DFT results

- hydroxylated (101) face of α-cristobalite (SiO<sub>2</sub>) bearing 4.9 Q³ silanols per nm², etch step (*O)2SiF2 + COF2(g) → (*O)SiF3 + *OCOF (COF2 breaking the Si-O back bond; once the site has reacted with 1 HF), in-plane cell area of 1.63 nm²: HSE06-D3(BJ)//r2SCAN+rVV10 with a ωB97M-V cluster correction (remark: r2SCAN+rVV10 missed its lab check on barriers) activation energy from the adsorbed state 2.16 eV, energy of the transition state with respect to the infinitely separated reactants 1.76 eV, E<sub>a</sub> (reverse) 1.92 eV
- beta-gallia (C2/m), Mn in an interstitial position: HSE distance between Mn and its nearest neighbor O in the +4 charge state 1.82 Å, distance between Mn and its nearest neighbor O in the +2 charge state 1.91 Å, distance between Mn and its nearest neighbor O in the +1 charge state 1.92 Å
- ScPdZn (Cmcm), r2SCAN-relaxed structure, a < c < b: HSE ⟨v<sub>F</sub>⟩ 7.08 ×10⁵ m/s
- tetragonal (P42/nmc) ZrO2 with Y on 3.12% of the cation sites and Ta on 3.12% of the cation sites, stress-free, one quasi-random Zr30YTaO64 cell: HSE (remark: not checked against measurements) ⟨ε<sub>∞</sub>⟩ 4.72
- the reaction CuCl* → Cu* + Cl* on Al-terminated θ-CuAl2(001) precovered with 2.7 Al per nm², 1.46 nm² cell: RPBE//rev-vdW-DF2 (remark: this method puts whole depositions too far uphill; the surface itself rearranges; an adsorbed state may be short-lived) ΔE<sub>r</sub> (each adsorbed species calculated separately) -0.42 eV
- Sc/V co-doped tetragonal ZrO<sub>2</sub> (P42/nmc) with 3.12% Sc and 3.12% V on the cation sites, 0 GPa, Zr<sub>30</sub>ScVO<sub>64</sub> quasirandom supercell, single configuration: DFT-LDA (remark: not checked against measurements) ⟨ε<sub>∞</sub>⟩ 5.65
- a free-standing (010) film of 6 cation layers cut from polar orthorhombic (Pca21) ZrO2, polar axis c, 1×2 cell, bare: PBEsol on r2SCAN+rVV10 geometries (remark: not checked against measurements) surface energy σ (mean of both faces) 1.7 J/m^2, ΔE<sub>tot</sub> w.r.t. the bulk P21/c phase 525.2 meV per cation, total energy of the corresponding bulk phase relative to the bulk m-phase (P21/c) 52.3 meV per cation, absolute value of the vacuum-level discontinuity across the film 0.66 eV
- short-circuited TiN(111)/Al<sub>0.67</sub>Sc<sub>0.33</sub>N(0001)/TiN(111) capacitor with a wurtzite film and Ti-terminated electrodes, 8 cation planes thick, ordered alloy with zigzag chains of the rarer cation, at -1% biaxial strain, rock-salt TiN strained to fit the film, abrupt single-domain model: TASK on r2SCAN+rVV10 geometries (remark: the same calculation in r2SCAN+rVV10 missed its lab check; the electrode is strained by up to 6.5%; includes any change in the interface's bonding) ferroelectric modulation of the electron barrier height (polarisation away from minus towards the electrode) -1.20 eV
- amorphous In-Ga-Zn-O (In:Ga:Zn = 5:1:3), O atom (bonded to 2 In, 1 Ga and 1 Zn at 1.84 to 2.44 Å), undefected host, quenched structure no. 2: r²SCAN (remark: such values missed their lab check; a learned potential made the glass) ¹⁷O quadrupole coupling constant (C_Q) -3.96 MHz, asymmetry parameter of the nuclear quadrupole interaction 0.39
- Cu (Fm-3m), under a constant hydrostatic tension of 2 GPa, in tension along [100], other stresses relaxed, stress and strain counted from the hydrostatic state: r²SCAN lateral strain normal to both the tensile axis and [010] at 1% elongation -0.4 %, lateral strain normal to both the tensile axis and [010] at 2.5% elongation -1.0 %, lateral strain normal to both the tensile axis and [010] at 5% elongation -1.8 %, lateral strain normal to both the tensile axis and [010] at 7.5% elongation -2.6 %, lateral strain normal to both the tensile axis and [010] at 10% elongation -3.2 %
- the aqueous cleavage of the Si-H bond of SiH(SiH3)2-H (a cluster model of silicon) by water, 4 further explicit waters, in pure water, associative path: LC-ωPBE-D3(BJ)/SMD//B3LYP-D4 (remark: this method missed its lab check) relative Gibbs energy of the pre-reactive complex (25 °C, separated reactants as zero) 23.9 kJ/mol, free energy ΔG of the reaction intermediate referenced to infinitely separated reactants (adduct, 25 °C) 120.1 kJ/mol, G<sub>rel</sub> of TS2 (Si-H scission, 2 H transfers, T = 25 °C, isolated reactants as zero) 121.9 kJ/mol, relative Gibbs energy of the post-reaction complex (25 °C, separated reactants as zero) -24.2 kJ/mol
- bare NiSi(010), in the setting Pnma, whose b is the shortest axis, surface Si atom (bonded to H, 4 Ni and Si; 0.1 Å above the adsorbate-free surface's top heavy atom) beside reacted trisilylamine (split into H7NSi3 (on Ni and Si), H (on Si) and H (on Ni)), coverage 0.89 per nm²: PBEsol ΔSCF on r2SCAN+rVV10 geometries (remark: its lab check passed, but had no case like this; the thin slab distorts; the surface is metastable, as it has a lower form; other products may be lower) binding energy E<sub>b</sub> of the silicon 2p3/2 level with respect to the Fermi energy after calibration to one experimental line 99.40 eV, silicon 2p3/2 core-electron binding energy shift (ΔCEBE) from the same level in the substrate -0.37 eV
- amorphous hydrogenated silicon nitride (SiN:H) with 20 atomic percent hydrogen (simulation cell Si<sub>44</sub>N<sub>62</sub>H<sub>26</sub>), one triplet O2 molecule, at the saddle point, passing through a ring of 9 Si and 9 N at one cell's bottleneck, centered 1.79 Å from the nearest atom of the glass before gas insertion, closest approach O to H 1.99 Å: r2SCAN+rVV10 (remark: the glass is a bond-switching model; the search can miss sites where the gas takes an electron or reacts; for the intact gas, which may also react with the glass) net AIM charge on the molecule -0.18 e, fraction of the free-molecule spin retained on the molecule 0.92, molecular bond length d 1.239 Å, maximum displacement d<sub>max</sub> of any glass atom 0.71 Å, deformation energy of the glass 0.21 eV
- tetragonal P42/nmc HfO<sub>2</sub> with Ce substituting 12.5% of the cations, Hf<sub>28</sub>Ce<sub>4</sub>O<sub>64</sub> SQS supercell, one configuration, matched to the polar phase's (001) plane at +2% biaxial strain, own lowest-energy orientation: GGA-PBEsol (remark: not checked against measurements; the tetragonal cell is distorted, and is tetragonal only on average) shortest lattice parameter of the pseudocubic cell 5.151 Å, intermediate pseudocubic lattice parameter 5.173 Å, largest of the three pseudocubic cell lengths 5.371 Å
- W substituting for Zr at the 180° domain wall on (010) in ferroelectric orthorhombic (Pca2_1) ZrO<sub>2</sub>, tetragonal order reversed and polar layers in registry across the DW (local Pbca structure), defect charge +2, site (0, 0, 0) of the nonpolar reference cell, 1 defect/54 Å² of DW, DW propagation by O displacement across the cation plane: LDA on r2SCAN+rVV10 geometries (remark: not checked against measurements) DW migration barrier, defect-free, same wall area 0.690 eV
- gas-phase dissociation SiMe3Cl → SiMe2Cl + CH3: CCSD(T)//ωB97X-D3(BJ) (remark: not checked against measurements) bond strength (BDE, 0 K) 3.96 eV